Simulation summary

We ran r2SCAN+rVV10 on the (20-1) facet of ordered CuAlSe1.5S0.5 (C2, #5) and found that its E_surf is 0.68 J m-2.
We ran linear response in r2SCAN on Ru4Rh5 (I4/mmm) and found that its electron-phonon mass enhancement parameter λ is 0.46.
When ordered Ga0.5Al1.5O3 (R-3, #148) is calculated with r2SCAN, the mean atomic volume is 8.8 Å³/atom.
When BaTb2Te4 (Pnma, #62) is calculated with r2SCAN (remark: 4f moments left out), the magnetic moment per atom is 0.00 μB/atom.